Computed values

[r²SCAN+SOC] Ga4AlP2As3 (space group Imm2, #44), Te(As) (site 2 of 3), 1 out of 15 (remark: doubtful: it includes the strain energy of another functional's geometry): substitution energy = 1.4 eV
[r²SCAN+SOC] InGa3N2Sb2 (space group Cm, #8), (0 1 0) surface plane, t_film = 3.8 Å: CBM depth below vacuum = 3.2 eV
[TASK] In2GeS (space group I-42d, #122), (1 1 0) surface plane, t_film = 8.5 Å: CBM depth below vacuum = 3.2 eV
[PBEsol] TiPt4Se8Te2 (space group P3m1, #156), neutral V(Pt) (site 1 of 4), 45-atom host supercell: density of electronic states g(E) within roughly 0.4 eV on either side of the Fermi level = 0.452 states/eV per atom, net magnetic moment of the simulation cell (spin only) = 0.000 μB, max. atomic spin moment ms = 0.000 μB
[r2SCAN] CaIrFeGe2 (space group I-4m2, #119), Cu(Fe), 1 out of 5: substitution energy = -0.2 eV
[vdW-DF-C09] Cs2CaClI3 (space group Immm, #71), (0 1 0) surface plane, t_film = 15.1 Å: calculated E_gap = 3.7 eV
[N12] kieserite-type H2MnSeO5 (remark: not the ground state): max. atomic spin moment ms = 4.458 μB
[PBEsol+D3(BJ)] Mg8B31Ge (space group P1): calculated largest spacing between adjacent energy levels near the Fermi level = 0.244 eV, calculated electronic gap between occupied and empty levels = 0.000 eV
[MACE-MPA-0 (machine-learned potential)] Hf2ZrTiO2 (space group C2/m, #12): K0 = 174 GPa
[SCAN] BaSiSe3 (space group C2/m, #12): calculated largest spacing between adjacent energy levels near the Fermi level = 2.559 eV, calculated electronic gap between occupied and empty levels = 2.559 eV
[PBEsol] InBiS2 (space group C2/m, #12), (0 1 0) surface plane, t_film = 9.3 Å: work function = 4.6 eV
[SG4] SrPtGa3 (space group I4mm): density of electronic states g(E) within roughly 0.4 eV on either side of the Fermi level = 0.428 states/eV per atom
[r²SCAN+D3(BJ)] CdSnO2 (space group P21/m): lattice constant a = 6.025 Å, lattice constant b = 5.638 Å, cell parameter along the c axis = 7.721 Å
[r2SCAN] chalcopyrite zinc germanium diarsenide, Te(Zn), 1 out of 8: lattice constant a = 5.714 Å, cell parameter along the c axis = 11.31 Å, ΔV_atom/V_atom = 2.367 %
[r²SCAN+rVV10] 4Hc-tantalum(IV) selenide (space group P6_3mc, #186), Ge(Se) (site 2 of 4), 12.5% Ge doping: density of electronic states g(E) within roughly 0.4 eV on either side of the Fermi level = 0.597 states/eV per atom
[GAM] Rb2ZrCl4Br2 (space group I4/m, #87), (1 0 1) surface plane, t_film = 11.9 Å: IP = 6.6 eV
[GFN1-xTB (tight binding)] Pb4STeSe2 (space group P2_1/m, #11): speed of sound (shear waves, polycrystal) = 2.183 km s⁻¹, ΘD (elastic) = 244.9 K
[r2SCAN] RuRh2Co (space group P4/mmm), (110) surface, 3.7 Å film (remark: doubtful): work function = 4.8 eV
[SevenNet-l3i5 (machine-learned potential)] MgCdZnSe3 (space group Cm, #8), neutral V(Zn), 36-atom supercell, referenced to the pure elements: energy of formation = 3.0 eV
[PET-OMat-S (machine-learned potential)] HfPdCu (space group I4mm, #107): modulus of rigidity (Hill average) = 57.56 GPa, VRH-averaged elastic modulus E = 152.8 GPa, elastic tensor component C11 = 186.2 GPa, elastic tensor component C12 = 137.7 GPa, elastic tensor component C13 = 102.9 GPa, elastic tensor component C33 = 277.0 GPa
[PET-OMat-S+D3(BJ) (machine-learned potential)] In3GaSe3S (space group Pmc2_1, #26): K0 = 28 GPa
[r²SCAN+rVV10] CrPO5 (space group Cc, #9), Mo(Cr), 1 out of 4 (remark: doubtful: it includes the strain energy of another functional's geometry): substitution energy = -1.2 eV
[HSE06] CaRhBi (space group Pnma), (010) surface, 7.0 Å film: density of electronic states g(E) within roughly 0.2 eV on either side of the Fermi level = 0.501 states/eV per atom
[HSE06] CrPd14Ga (space group P4/mmm, #123), neutral Cr(Pd) (site 2 of 5), 32-atom host supercell (remark: doubtful): net magnetic moment of the simulation cell (spin only) = 6.449 μB
[r2SCAN] TlGeVCl6 (space group P312, #149), neutral H(i), 27-atom host supercell: net magnetic moment of the simulation cell (spin only) = 7 μB, max. atomic spin moment ms = 2.258 μB
[r²SCAN+rVV10] Ta5CrC6 (space group P-1), neutral C interstitial, 36-atom cell: density of electronic states g(E) within roughly 0.4 eV on either side of the Fermi level = 0.282 states/eV per atom, spin polarisation near the Fermi level = 4.54 %, net magnetic moment of the simulation cell (spin only) = 6.82 μB, max. atomic spin moment ms = 2.389 μB
[SCAN] scandium sesquitelluride (space group R-3, #148), (10-10) surface plane, t_film = 8.1 Å: IP = 5.3 eV
[r2SCAN] CeTeCl, (001) film, around 8 Å in thickness: total magnetic moment per atom = 0.3 μB/atom
[r²SCAN+rVV10] TlCdF2Br (space group P4mm, #99), sheet, 1-layer slab (remark: doubtful): CBM depth below vacuum = 1.9 eV
[v2-sregTM] CeCr2CSi2 (space group P4/mmm), neutral Cr vacancy, 24-atom cell: density of electronic states g(E) within roughly 0.4 eV on either side of the Fermi level = 0.960 states/eV per atom
[PBEsol] orthorhombic gadolinium(III) fluoride, (0 1 0) surface plane, t_film = 3.5 Å: CBM depth below vacuum = 4.4 eV
[PBEsol] IrRh2Co4 (space group C2/m, #12) (remark: without LO-TO splitting): top zone-centre optical mode = 258 cm^-1